Calculated properties

Q: What does optB88-vdW//rev-vdW-DF2 give for the reaction Mo((CH3)3CN)2(N(CH3)2)2* → Mo(CH3C(CH2)(CH3)N)((CH3)3CN)(N(CH3)2)2* + H* on Mo(110) precovered with 1.7 N(CH3)2 per nm² (1.75 nm² surface supercell) (remark: the same calculation in rev-vdW-DF2 missed its lab check on clean surfaces' barriers)?
A: The reaction barrier measured from the adsorbed reactant is 0.59 eV, the E$_{TS}$ relative to the gas-phase reactant is -3.66 eV and the transition-state destabilisation relative to the clean surface, both energies referenced to the gas (positive = less stable) is 0.17 eV.

Task: estimate the RPBE//rev-vdW-DF2 result for CHNC(CH3)NC* → CNC(CH3)NC* + H* on Ru(10-15).
Answer: reaction barrier measured from the adsorbed reactant 0.27 eV

Q: What does rev-vdW-DF2 give for the dissociation of adsorbed Rh(CH$_3$C(O)CHC(CH$_2$)O)(acac) into Rh(acac)* and CH$_3$C(O)CHC(CH$_2$)O* on Rh(111) (acac: acetylacetonate) (remark: this method missed its lab check; DFT didn't follow the whole path)?
A: The reaction barrier measured from the adsorbed reactant is 1.29 eV.

Task: estimate the RPBE//rev-vdW-DF2 result for the reaction Ir(hfac)* → Ir(CF3C(O)CC(CF3)O)* + H* on Ir(211) (hfac: hexafluoroacetylacetonate).
Answer: reaction barrier measured from the adsorbed reactant 0.73 eV